- Co diffusion along the coincidence interface of Cu(111) with O-terminated α-quartz SiO2(0001), matched at 4:1 surface cells, rotated by 0°, SiO2 strained by 2.8% and 2.8%: GGA-PBEsol (remark: the same calculation in r2SCAN missed its lab check; an idealized interface) Co_Cu–V_Cu pair migration barrier along [1̄01] 1.52 eV, Co_Cu–V_Cu pair migration barrier along [12̄1] 1.52 eV, diffusion barrier of the Co interstitial or interstitialcy along [12̄1] 0.70 eV